Calculated properties

Ag7In2Sn (Cm); GGA-PBEsol; volume per atom 18.3 A^3/atom
RhPt₅, (100)-oriented slab, ~10 Å thick; HSE; WF 5.68 eV
In4PAsSb2 (P3m1), (11-20) surface, 6.6 Å film; HISS+SOC (remark: doubtful: it includes the strain energy of another functional's geometry); specific surface energy 0.48 J m-2
AsOF (P2₁/c), phosphorus at the oxygen position (P_O), 25% P-doped; HSE06+D3(BJ); computed gap between the highest occupied and lowest unoccupied levels 0.000 eV
Mg₃Cd₃S₅Te (Cm), phosphorus at the sulfur position (P_S) (site 3 of 5), 1 in every 15 substituted; HSE; computed gap between the highest occupied and lowest unoccupied levels 0.000 eV
Pt₁₈Ge₁₁As (Amm2); HSE; near-Fermi-level density of states (DOS, window half-width ≈ 0.4 eV) 0.305 states/eV per atom
HfNiZn11 (P-1), neutral C interstitial, 26-atom cell; SG4; near-Fermi-level density of states (DOS, window half-width ≈ 0.4 eV) 0.283 states/eV per atom
NbMo₃S₂Se₆ (P3m1), neutral molybdenum vacancy (V_Mo) (site 3 of 3), 36 atoms/cell; r²SCAN+rVV10; near-Fermi-level density of states (DOS, window half-width ≈ 0.4 eV) 0.388 states/eV per atom
Mg₂Pt₃Si (R-3m), neutral antisite platinum on the magnesium sublattice (Pt_Mg), 24-site supercell, all Δμ = 0 relative to the elemental phases; GGA-PBEsol; E_f 1.39 eV
Ge₅Si₂C (Pm); r²SCAN; unit-cell edge length a 6.541 Å; unit-cell parameter b 3.785 Å; unit cell dimension c 6.578 Å
Mn₃Fe₃Co₂Ni₄ (P4mm), platinum at the nickel position (Pt_Ni) (site 1 of 4), 25% Pt-doped; AM05; near-Fermi-level density of states (DOS, window half-width ≈ 0.4 eV) 1.255 states/eV per atom; near-EF spin polarization 8.88 %; maximum spin magnetic moment on a single atom 2.569 μB
AgAl₅Se₈ (P-42m); GGA-PBEsol; formation enthalpy -0.73 eV/atom
Zr₃RhN (Cmcm); r²SCAN+SOC; near-Fermi-level density of states (DOS, window half-width ≈ 0.2 eV) 0.541 states/eV per atom
ScAl₂ (Cmmm), neutral hydrogen interstitial (Hᵢ), 72 atoms/cell; r²SCAN; near-Fermi-level density of states (DOS, window half-width ≈ 0.4 eV) 0.360 states/eV per atom
Ir2Sb2TeS (P21); MS2 (remark: doubtful: it includes the strain energy of another functional's geometry); formation enthalpy -0.41 eV/atom
FeNiGe (P-62m); AM05; computed E_gap 0.00 eV